r2SCAN run on interstitial O in amorphous InGaZnO4 of low density (5.53 g/cm³), charge -1, with O bonded to Zn at 1.95 Å, In at 2.12 Å (remark: a learned potential made the glass) finished: Bader charge q_Bader of that O = -0.89 e